Computed values

formula; system; method; remark; reaction energy ΔE for taking up the ligand [eV]
six-coordinate site of α-AlF3(01-12); reaction Al* + PMe3(g) → Al(PMe3)* at a top Al atom (originally bonded to 6 F), 1.92 nm² cell; r²SCAN+rVV10; "not checked against measurements; a state may be metastable"; -1.83
fluorinated (-111) surface of monoclinic ZrO2 with 18.0 F atoms per nm²; "reaction Zr* + NH3(g) → Zr(NH3)* at a top Zr atom (originally bonded to 6 F; already out on the surface, 6.4 Å from its lattice site), in a rebuilt form of the surface, 1.33 nm² cell"; r²SCAN+rVV10; "not checked against measurements; includes a rearrangement of the surface; the surface has many rebuilt forms, and lower ones may exist; the surface is metastable, as it has a lower form"; -1.46
pristine rutile SnO2(110); reaction Sn* + CH3SH(g) → Sn(SCH3)* + H* (on O) at a top Sn atom (originally bonded to 5 O), 1.29 nm² cell; RPBE//r²SCAN+rVV10; "not checked against measurements; sensitive to the slab's thickness"; -1.15
BaF2(111); reaction Ba* + F* + C2H6(g) → Ba(C2H5)* + HF(g) at a top Ba atom (originally bonded to 7 F), 1.48 nm² cell; r²SCAN+rVV10; not checked against measurements; 3.26
CoCl2(10-14) slab; reaction Co(dmae)* + Cl* + Hdmae(g) → Co(dmae)2* + HCl(g) (dmae = 2-dimethylaminoethoxide) at a top Co atom (originally bonded to 5 Cl), 1.49 nm² cell; HSE06-D3(BJ)//r²SCAN+rVV10; not checked against measurements; -0.12
pristine rutile GeO2(110); reaction Ge* + Hacac(g) → Ge(acac)* + H* (on O) at a top Ge atom (originally bonded to 5 O), 1.43 nm² cell; rev-vdW-DF2//r²SCAN+rVV10; "not checked against measurements; sensitive to the slab's thickness"; -2.12
β-ZrF4 (100) surface; reaction Zr(CF3COO)* + F* + CF3COOH(g) → Zr(CF3COO)2* + HF(g) at a top Zr atom (originally bonded to 6 F), 1.54 nm² cell; ωB97M-V//r²SCAN+rVV10; not checked against measurements; -0.06
clean Y2O3(111) surface of the bixbyite phase; reaction YCl3* + N2H4(g) → YCl3(N2H4)* at a top Y atom (originally bonded to 5 O), 1.94 nm² cell; RPBE//r²SCAN+rVV10; "not checked against measurements; a state may be metastable"; 0.11
fluorinated α-Al2O3(0001), with 10.2 F per nm²; reaction Al* + F* + CH3SH(g) → Al(SCH3)* + HF(g) at a top Al atom (originally bonded to 3 F and 3 O), in a rebuilt form of the surface, 1.37 nm² cell; ωB97M-V//r²SCAN+rVV10; "not checked against measurements; the surface has many rebuilt forms, and lower ones may exist"; -0.01
(01-12) GaF3 with one additional GaF3 unit; reaction GaI2* + F* + HI(g) → GaI3* + HF(g) at the added Ga atom (originally bonded to 6 F), 2.01 nm² cell; HSE06-D3(BJ)//r²SCAN+rVV10; "not checked against measurements; a state may be metastable"; -0.28
ScF3(100), fivefold site; reaction Sc(dmae)2* + F* + Hdmae(g) → Sc(dmae)3* + HF(g) (dmae = 2-dimethylaminoethoxide) at a top Sc atom (originally bonded to 5 F), 1.62 nm² cell; RPBE//r²SCAN+rVV10; "not checked against measurements; a state may be metastable; crowded by its periodic images; includes a rearrangement of the surface"; 1.20
(10-14) NiCl2 with one additional NiCl2 unit; reaction Ni* + NMe3(g) → Ni(NMe3)* at the added Ni atom (originally bonded to 4 Cl), 1.44 nm² cell; RPBE//r²SCAN+rVV10; "not checked against measurements; its electronic state is in doubt"; -0.89
W(110) with an adatom; reaction W(CO)4* + CO(g) → W(CO)5* at the added W atom (originally bonded to 4 W), 1.77 nm² cell; r²SCAN+rVV10; "not checked against measurements; a state may be metastable"; -1.45
adsorbate-free NiO(100); reaction NiCl2(NH3)* + NH3(g) → NiCl2(NH3)2* at a top Ni atom (originally bonded to 5 O), 1.38 nm² cell; ωB97M-V//r²SCAN+rVV10; not checked against measurements; -0.74
SnF4(001) slab; reaction SnBr2* + F* + HBr(g) → SnBr3* + HF(g) at a top Sn atom (originally bonded to 6 F), 1.65 nm² cell; RPBE//r²SCAN+rVV10; "not checked against measurements; a state may be metastable"; -0.12
anatase TiO2(101) after fluorination to 10.3 F nm⁻²; reaction Ti* + F* + SiI4(g) → TiI* + SiFI3(g) at a top Ti atom (originally bonded to 4 O and 2 F), 1.16 nm² cell; r²SCAN+rVV10; not checked against measurements; -0.37
fluorinated bixbyite In2O3(111), F areal density 3.4 × 10¹⁴ cm⁻²; reaction In* + N2H4(g) → In(N2H4)* at a top In atom (originally bonded to 3 O and 3 F), 1.78 nm² cell; rev-vdW-DF2//r²SCAN+rVV10; "not checked against measurements; a state may be metastable"; -0.83
amorphous-state HfOF2; reaction Hf(NMe2)* + F* + HNMe2(g) → Hf(NMe2)2* + HF(g) at a top Hf atom (originally bonded to 6 F), 1.39 nm² cell; HSE06-D3(BJ)//r²SCAN+rVV10; "not checked against measurements; one site of one small amorphous model"; 0.59
amorphous-state ZrF4; reaction Zr(acac)2* + F* + Sn(acac)2(g) → Zr(acac)3* + SnF(acac)(g) at a top Zr atom (originally bonded to 6 F), 1.39 nm² cell; ωB97M-V//r²SCAN+rVV10; "not checked against measurements; a state may be metastable; crowded by its periodic images; one site of one small amorphous model"; 0.45
bare CoO(100); reaction CoCl2(py)* + pyridine(g) → CoCl2(py)2* (py = pyridine) at a top Co atom (originally bonded to 5 O), 1.42 nm² cell; HSE06-D3(BJ)//r²SCAN+rVV10; "not checked against measurements; a state may be metastable"; -0.65
clean β-Ga2O3(010); reaction Ga(acnac)* + Hacnac(g) → Ga(acnac)2* + H* (on O) (acnac = 4-iminopent-2-en-2-olate) at a top Ga atom (originally bonded to 3 O), 1.37 nm² cell; HSE06-D3(BJ)//r²SCAN+rVV10; "not checked against measurements; the surface is metastable, as it has a lower form"; -2.11
MnCl2(10-14) slab; reaction Mn* + THF(g) → Mn(THF)* at a top Mn atom (originally bonded to 5 Cl), 1.58 nm² cell; r²SCAN+rVV10; not checked against measurements; -1.05
β-PbF2 (111) surface; reaction Pb* + F* + HNMe2(g) → Pb(NMe2)* + HF(g) at a top Pb atom (originally bonded to 7 F), 1.35 nm² cell; r²SCAN+rVV10; "not checked against measurements; may include a rearrangement of the surface"; 1.50
chlorinated monoclinic HfO2(-111), with 9.2 Cl per nm²; reaction Hf* + CNCH3(g) → Hf(CNCH3)* at a top Hf atom (originally bonded to 4 O and 3 Cl), 1.31 nm² cell; RPBE//r²SCAN+rVV10; "not checked against measurements; includes the strain of a crowded layer; may include a rearrangement of the surface"; -2.61